Calculated properties

near-interface Si dangling bond (back bonds: 2 N, 1 O) in Si₄O₅N₂ on Si(001), 1.9 Å into the amorphous Si4O5N2 from interface 1, total charge 0, reaction: Si-H + HCl → Si-Cl + H2 / HSE06 (remark: one path at one site in one model; not checked against measurements) / energy of the initial state relative to the neutral passivated site alone and HCl in the gas: 0.04 eV / energy of the transition state relative to the neutral passivated site alone and HCl in the gas: 1.93 eV / energy of the final state relative to the neutral passivated site alone and HCl in the gas: -0.21 eV / reaction energy from separated reactants to separated products: -0.24 eV
a Si dangling bond (backed by three C) near the interface of SiO2 on the polar faces of 4H-SiC, 0.8 Å into the 4H-SiC from interface 1, the Si face, (0001), of 4H-SiC against SiO2, total charge 0, reaction: Si-H + HCl → Si-Cl + H2 / RPBE (remark: one path at one site in one model; not checked against measurements) / energy of the initial state relative to the neutral passivated site alone and HCl in the gas: 1.31 eV / energy of the transition state relative to the neutral passivated site alone and HCl in the gas: 2.61 eV / energy of the final state relative to the neutral passivated site alone and HCl in the gas: 1.5 eV / reaction energy from separated reactants to separated products: 1.15 eV
SiO₂ on Si₀.₇₅Ge₀.₂₅(001) coherently strained to Si, Si dangling bond (backed by two Si and one Ge, a centre of the Pb family) near the interface, 0.9 Å into the Si0.75Ge0.25 from interface 1, total charge 0, reaction: Si-H + HCl → Si-Cl + H2 / r2SCAN+rVV10 (remark: one path at one site in one model; not checked against measurements) / energy of the initial state relative to the neutral passivated site alone and HCl in the gas: 0.23 eV / energy of the transition state relative to the neutral passivated site alone and HCl in the gas: 1.09 eV / energy of the final state relative to the neutral passivated site alone and HCl in the gas: -0.63 eV / reaction energy from separated reactants to separated products: -0.79 eV